Calculated properties

| Crystal | Space group | System | Method | Result |
|---|---|---|---|---|
| rhombohedral CsTaO$_3$ | R$\bar{3}$ | - | r2SCAN meta-GGA | lowest Γ-point phonon frequency excluding acoustic modes (imaginary reported as negative) 67.19 cm⁻¹ |
| tetragonal KNbO$_3$ | - | - | optB88-vdW | lowest Γ-point phonon frequency excluding acoustic modes (imaginary reported as negative) -129.8 cm⁻¹ |
| rhombohedral ordered Mg$_{0.2}$Cd$_{0.8}$Se | R3m | - | r2SCAN meta-GGA | lowest Γ-point phonon frequency excluding acoustic modes (imaginary reported as negative) 24.85 cm⁻¹; average lattice thermal conductivity at 300 K 6.343 W/(m K); lattice contribution to the thermal conductivity normal to the c axis at 300 K 6.921 W/(m K); mean phonon thermal conductivity κ$_{ph}$ at 300 K, excluding phonon-isotope scattering 6.497 W/(m K) |
| Zn2Sb | P63/mmc | - | DFT (PBEsol) | lowest Γ-point phonon frequency excluding acoustic modes (imaginary reported as negative) 30.04 cm⁻¹ |
| tetragonal La$_3$ZnGa$_2$ | P4/mmm | - | r2SCAN meta-GGA | lowest Γ-point phonon frequency excluding acoustic modes (imaginary reported as negative) 59.09 cm⁻¹ |
| Ga4AlSb5 | Imm2 | - | PET-OMAD-S (machine-learned potential) | lowest Γ-point phonon frequency excluding acoustic modes (imaginary reported as negative) 44.80 cm⁻¹ |
| 2H-WS$_2$ | - | -4.5% [1$\bar{1}$00] uniaxial strain | r2SCAN+D3(BJ) | lowest Γ-point phonon frequency excluding acoustic modes (imaginary reported as negative) 25.23 cm⁻¹ |
| monoclinic ordered In$_{0.5}$Ga$_{0.5}$S | Cm | - | rev-vdW-DF2 | lowest Γ-point phonon frequency excluding acoustic modes (imaginary reported as negative) 77.96 cm⁻¹ |
| rhombohedral MgAl$_2$TiO$_6$ | R3 | -3.6% [0001] uniaxial strain | DFT (PBEsol) | lowest Γ-point phonon frequency excluding acoustic modes (imaginary reported as negative) 253.3 cm⁻¹ |
| orthorhombic Ti$_2$CdN | Cmcm | - | r2SCAN meta-GGA | lowest Γ-point phonon frequency excluding acoustic modes (imaginary reported as negative) 45.29 cm⁻¹ |
| monoclinic CaSbO$_2$Cl | P2$_1$/m | - | r2SCAN+D3(BJ) | lowest Γ-point phonon frequency excluding acoustic modes (imaginary reported as negative) 89.09 cm⁻¹; average high-frequency dielectric constant 3.703; direction-averaged n(0) 1.924 |
| tetragonal NbWMo$_2$Si$_8$ | P4/mmm | - | HISS | lowest Γ-point phonon frequency excluding acoustic modes (imaginary reported as negative) 109.8 cm⁻¹ |
| Ir3Au | R-3m | +2% biaxial strain in the (0001) plane, other dimensions held | SevenNet-0 (machine-learned potential) | lowest Γ-point phonon frequency excluding acoustic modes (imaginary reported as negative) 31.54 cm⁻¹ |
| orthorhombic CN | Pnnm | -1.5% equibiaxial strain in (010) | HSE06 hybrid DFT | lowest Γ-point phonon frequency excluding acoustic modes (imaginary reported as negative) 329.6 cm⁻¹ |
| NbIrZn | P-62m | - | DFT (PBEsol) | lowest Γ-point phonon frequency excluding acoustic modes (imaginary reported as negative) 45.21 cm⁻¹ |
| tetragonal AgCuZnSnTe$_4$ | I$\bar{4}$ | - | DFT (PBEsol) | lowest Γ-point phonon frequency excluding acoustic modes (imaginary reported as negative) 39.30 cm⁻¹ |
| orthorhombic Sr$_2$Cd$_3$O$_5$ | Immm | - | PET-OMat-S (machine-learned potential) | lowest Γ-point phonon frequency excluding acoustic modes (imaginary reported as negative) -132.4 cm⁻¹ |
| cubic ZnCd$_2$ | Fm$\bar{3}$m | - | optB88-vdW | lowest Γ-point phonon frequency excluding acoustic modes (imaginary reported as negative) 89.91 cm⁻¹ |
| monoclinic Ta$_2$NbCN$_2$ | Pm | shear strain of +3% between the [100] and [010] directions | DFT (PBEsol) | lowest Γ-point phonon frequency excluding acoustic modes (imaginary reported as negative) 129.8 cm⁻¹ |
| cubic YZrLi$_2$ | Fm$\bar{3}$m | - | rev-vdW-DF2 | lowest Γ-point phonon frequency excluding acoustic modes (imaginary reported as negative) 148.2 cm⁻¹ |
| rhombohedral K$_4$HgSb$_2$ | R$\bar{3}$m | - | DFT (PBEsol) | lowest Γ-point phonon frequency excluding acoustic modes (imaginary reported as negative) 23.21 cm⁻¹ |
| trigonal TlCdRhCl$_6$ | P312 | +1% (10$\bar{1}$0) biaxial strain, out-of-plane dimension fixed | DFT (PBEsol) | lowest Γ-point phonon frequency excluding acoustic modes (imaginary reported as negative) 28.34 cm⁻¹ |
| monoclinic Cu$_2$HgSiSe$_2$Te$_2$ | C2 | - | r2SCAN meta-GGA | lowest Γ-point phonon frequency excluding acoustic modes (imaginary reported as negative) 34.54 cm⁻¹ |
| tetragonal ordered In$_{0.75}$Ga$_{0.25}$As | P$\bar{4}$m2 | +1.5% equibiaxial strain in (110) | DFT-LDA | lowest Γ-point phonon frequency excluding acoustic modes (imaginary reported as negative) 47.34 cm⁻¹ |
| monoclinic ordered TlSi$_{0.25}$Ge$_{0.75}$P | Cm | - | DFT (PBEsol) | lowest Γ-point phonon frequency excluding acoustic modes (imaginary reported as negative) 29.98 cm⁻¹ |
| tetragonal CaMgZn$_2$Ga | I$\bar{4}$m2 | - | SG4 | lowest Γ-point phonon frequency excluding acoustic modes (imaginary reported as negative) 98.22 cm⁻¹ |
| tetragonal Ta$_2$Nb$_2$Ru | I4/mmm | - | DFT (PBEsol) | lowest Γ-point phonon frequency excluding acoustic modes (imaginary reported as negative) 87.29 cm⁻¹; ab-plane electron-phonon resistivity at 300 K 8.625 μΩ-cm; ρ$_{ph}$(300 K) along c 21.28 μΩ-cm; λ$_e$-ph 0.337; 300 K electron mean free path 10.10 nm |
| Sc2FeRuIn2 | Amm2 | - | MACE-MPA-0 (machine-learned potential) | lowest Γ-point phonon frequency excluding acoustic modes (imaginary reported as negative) 83.45 cm⁻¹ |
| La2Ag2Al | Immm | on the lattice of Ca2Ag2Al | DFT (PBEsol) | lowest Γ-point phonon frequency excluding acoustic modes (imaginary reported as negative) 54.16 cm⁻¹ |
| rhombohedral BaSr$_2$In$_4$O$_9$ | R32 | - | r2SCAN meta-GGA | lowest Γ-point phonon frequency excluding acoustic modes (imaginary reported as negative) 46.72 cm⁻¹; average high-frequency dielectric constant 4.120; direction-averaged n(0) 2.030 |
| trigonal ordered Cd$_{0.25}$Hg$_{0.25}$Zn$_{0.5}$Se | P3m1 | at a pressure of 4 GPa | PET-OMat-S (machine-learned potential) | lowest Γ-point phonon frequency excluding acoustic modes (imaginary reported as negative) 16.58 cm⁻¹ |
| tetragonal GaAl$_2$Sb$_3$ | I$\bar{4}$m2 | - | r2SCAN meta-GGA | lowest Γ-point phonon frequency excluding acoustic modes (imaginary reported as negative) 63.06 cm⁻¹; average lattice thermal conductivity at 300 K 40.53 W/(m K); lattice contribution to the thermal conductivity normal to the c axis at 300 K 42.65 W/(m K); mean phonon thermal conductivity κ$_{ph}$ at 300 K, excluding phonon-isotope scattering 41.45 W/(m K) |